Compound; System; Functional; Remark; Q_Bader(adsorbate), net [e]; Adsorption-induced change in vacuum level, ΔE_vac [eV]
SiH3(NiPr2) adsorbed on amorphous Al2O3 with 7.2 F per nm²; coverage 0.90 per nm², intact; r²SCAN+rVV10; "one small patch, and a learned potential made the glass; the surface is metastable, as it has a lower form; a bond of the surface opens"; 0.07; -1.49